Computed values

ordered Sn0.75Ge1.25SiC in No. 8 | PET-OMat-S (machine-learned potential) | largest normal-mode wavenumber at the simulation cell's Brillouin-zone center: 841.5 cm-1 | enthalpy of mixing ΔH_mix from the Pmn21 end members Ge2SiC and Sn2SiC: -12.18 meV per atom